Simulation summary

Calculations on bis(tert-butylimido)bis(dimethylamido)molybdenum adsorbed on a full inhibitor layer of acetic acid (bound by AcOH + OH* → C2H3O2* + H2O; 3.4 per nm²) on amorphous SiO2 with 4.1 OH per nm² (1.45 nm² cell, gas at 10 Pa) with transition-state theory on ωB97M-V//r2SCAN+rVV10 (remark: not checked against measurements; one patch of a glass that a learned potential made; the slab has a lower form; with estimated vibrations) yield a log10 of the equilibrium site occupancy (fraction of sites) by the intact molecule at 250 °C, neglecting reactions of -7.3.